First-principles data

We ran PBEsol on Cs2TaOBrCl4 (I4mm) (remark: without LO-TO splitting) and found that its top optical phonon is 908 cm⁻¹.

When Sc$_3$AlSi$_2$ (No. 71) (+3.38% shear deformation between [100] and [010]) is calculated with LDA (remark: without LO-TO splitting), the top optical phonon is 394 cm⁻¹.

When Ta$_2$ZrCN$_2$ (No. 156) is calculated with PBEsol (remark: without LO-TO splitting), the top optical phonon is 636 cm⁻¹.

We ran rev-vdW-DF2 on SrCaAu$_2$Ga$_2$ (No. 164) (remark: without LO-TO splitting) and found that its top optical phonon is 197 cm⁻¹.